WMo2C3 (Cm) / DFT (r2SCAN) / density of states N(E) averaged over approximately E_F ± 0.2 eV 0.182 states/eV per atom / polarization-averaged intraband plasma energy 3.828 eV / direction-averaged ρλ 19.71 10⁻¹⁶ Ω m²